Calculated properties

| Formula | System | Theory | Remark | Energy of reaction with all species adsorbed separately [eV] |
|---|---|---|---|---|
| the reaction cyclo[CH2CH2CH2CHCHCH]* → chd* + H* on Rh(111) | chd: 1,3-cyclohexadiene | r2SCAN+rVV10//rev-vdW-DF2 | not checked against measurements; the slab's lower magnetic state isn't used | -0.29 |